DFT results

| Crystal | Symmetry | Case | Theory | Remark | Result | observed |
|---|---|---|---|---|---|---|
| NaAcPb2Se4 | I-4m2 | - | DFT (r2SCAN) | - | volume 29.8 Å³/atom | - |
| CuAl2Se4 | P-42m | neutral Al-site vacancy, relative to the pure elements, supercell of 28 atoms | DFT (r2SCAN) | - | formation energy 3.76 eV | - |
| LiNbO3-type MgTiO3 | - | Au at the Ti position, 1 in every 8 substituted | hybrid DFT (HSE06) | - | calculated widest gap near the Fermi level 2.069 eV; calculated gap between filled and empty levels 0.000 eV; net spin moment of the cell 1 μB; largest spin moment on one atom 0.437 μB | undoped MgTiO3 (R-3): band gap = 3.7 eV (298 K) |
| Hf4MoGe3 | I4/mcm | - | HSEsol | - | density of states within about 0.4 eV of the Fermi level 0.359 states/eV per atom | - |
| MnFe2Si | Fm-3m | Pt at the Fe position, 1 in every 16 substituted | PBEsol+DMFT | - | largest lasting moment of a d shell in the paramagnet 2.863 μB; largest instantaneous moment of a d shell 3.161 μB | - |
| KIrS2 | - | (11-20)-oriented slab, ~11 Å thick, indexed on the ordered crystal's axes, outermost K replaced by Ag | hybrid DFT (HSE06) | - | calculated smallest direct gap 1.503 eV | - |
| Ge3Si | Cm | neutral Ge-site vacancy (site 2 of 12), Si-rich environment, 64 atoms per supercell | PET-OMat-S (machine-learned potential) | - | formation energy 2.36 eV | - |
| MgLa2Zn4In3 | C222 | Au substituting for In (4-fold site), 1 in 9 | optB88-vdW | - | density of states within about 0.4 eV of the Fermi level 0.484 states/eV per atom | - |
| Ba3Ga4Si2 | C2/m | - | BEEF-vdW | - | density of states within about 0.4 eV of the Fermi level 0.483 states/eV per atom | - |
| InGaNAs | Cm | neutral Ga-on-In antisite defect (next to 1 As and 3 N), supercell size: 32 atoms | DFT (r2SCAN) | - | density of states within about 0.4 eV of the Fermi level 0.111 states/eV per atom | - |
| Au2AgAl | P4/mmm | - | r²SCAN+D3(BJ) | - | formation energy -0.25 eV/atom | - |
| TiNb12Al3 | Pmmm | neutral Al-on-Nb antisite defect (site 4 of 5), relative to the pure elements, supercell of 32 atoms | hybrid DFT (HSE06) | doubtful: it includes the strain energy of another functional's geometry | formation energy -0.26 eV | - |